Q: What does DFT (r2SCAN) give for LuAuAl [P-62m]?
A: The Drude plasma energy ħΩ_p is 4.02 eV, the rms band velocity at the Fermi level is 4.99 ×10⁵ m/s, the product of resistivity and mean free path is 16.5 ×10⁻¹⁶ Ω m², the minimum plasma energy ħω_p is 3.43 eV, the largest principal value of ω_p is 4.99 eV and the ρ × λ (best axis) is 10.8 ×10⁻¹⁶ Ω m².

Q: What does DFT (r2SCAN) give for KCeF₅ [Immm]?
A: The energy above hull (E_hull) is 108 meV per atom, the E_coh is 5.01 eV per atom and the density ρ is 2.87 g/cm^3.

Q: What does DFT (r2SCAN) give for CrMn2Pd9 [P4/mmm]?
A: The EFG V_zz (Cr) is 0.50 ×10²¹ V/m², the η_Q(Cr) is 0.00, the unsigned quadrupole coupling constant (QCC) of Cr is 1.80 MHz, the max. NQR freq. (Cr) is 0.900 MHz, the EFG V_zz (Mn) is -0.06 ×10²¹ V/m² and the η_Q(Mn) is 0.00.

Q: What does DFT (r2SCAN) give for MgPd₆As₂ [C2/m]?
A: The formation enthalpy is -0.38 eV per atom.

Task: estimate the DFT (r2SCAN) result for silver bismuth sulfide (AgBiS₂) [C2/c].
Answer: DOS-weighted average of E − E_VBM over occupied S 3p states -2.82 eV

Task: estimate the DFT (r2SCAN) result for La4Ag2Au5 [P2/m].
Answer: interband ε_2 at 3 eV 6.2 and interband ε_2 at 5 eV 6.8

Q: What does DFT (r2SCAN) give for SrRhO₃ [I4/mcm]?
A: The ρλ along the worst axis is 38.4 ×10⁻¹⁶ Ω m² and the degree of transport spin polarisation is -80 %.

Task: estimate the DFT (r2SCAN) result for ordered Ta₀.₅Nb₀.₅Au [Pmma].
Answer: N(E_F) 0.65 per eV per atom